interstitial oxygen close to the interface of o-Hf₀.₅Zr₀.₅O₂(100) with amorphous SiO₂, 1.6 Å into the orthorhombic Hf0.5Zr0.5O2 from interface 2, bonded to 2 Hf + 1 O + 1 Zr at charge +2, bonded to 1 Hf + 2 Zr at charge -2
functional: HISS
remark: one site in one model; its depth differs with its charge; the same calculation in HSE06 missed its lab check
trap energy above the o-Hf₀.₅Zr₀.₅O₂ valence band maximum, +2/+1 transition: 1.18 eV